At the HSE06+SOC level, conduction electrons in orthorhombic ordered Sr0.5Ca1.5Si (Pmc21, no. 26) shows a Seebeck coefficient at 900 K (doping 1e+18 per cm³) of -458 μV/K, a Seebeck coefficient at 900 K (doping 1e+19 per cm³) of -365 μV/K, a Seebeck coefficient at 900 K (doping 1e+20 per cm³) of -203 μV/K and a Seebeck coefficient at 900 K (doping 1e+21 per cm³) of -105 μV/K.

At the HSE06 hybrid DFT level, orthorhombic Ba2Si5N8 (Pmn21, no. 31) shows an electronic permittivity of 4.44, a refractive index of 2.11, a birefringence of 0.017, a reflectance below the gap of 0.127 and an electronic polarisability of 24.1 Å³ per formula unit.

At the r2SCAN meta-GGA level, La2Hf2O5S2 (I4/mmm) (at 300 K) shows a median speed (heat carriers along the best direction) of 2.2 km/s and a median lifetime (heat carriers along the best direction) of 19 ps.

At the r2SCAN meta-GGA level, C15 HfCo2 shows a rms displacement along one axis at 298 K (Hf) of 0.076 Å and a rms displacement along one axis at 298 K (Co) of 0.065 Å.

According to r2SCAN meta-GGA, MgHgS2 (P3m1) has a largest shear thickness coupling k2 of 7.0 %, a largest clamped film e31f of 0.53 C/m² and a largest harvesting figure of 2.9 GPa.

According to r²SCAN+rVV10, orthorhombic SrCaCdP2 (Cmc21, no. 36) (300 K) has a frequency below which heat is carried in 100 nm grains (50%) of 52 cm-1 and a frequency below which heat is carried in 100 nm grains (90%) of 168 cm-1.

According to r2SCAN meta-GGA, kukharenkoite-(La) (Ba2La(CO3)3F) has a vibrational free energy (50 K) of 92 meV/atom, a vibrational free energy (100 K) of 90 meV/atom, a vibrational free energy (200 K) of 79 meV/atom, a vibrational free energy (298 K) of 60 meV/atom, a vibrational free energy (600 K) of -29 meV/atom and a vibrational free energy (1000 K) of -197 meV/atom.

According to r²SCAN+SOC, electrons in ZrV2O7 (Pa-3) has a highest power factor over relaxation time (300 K) of 11 ×10¹⁰ W/(m K² s), a highest power factor over relaxation time (600 K) of 28 ×10¹⁰ W/(m K² s) and a highest power factor over relaxation time (900 K) of 39 ×10¹⁰ W/(m K² s).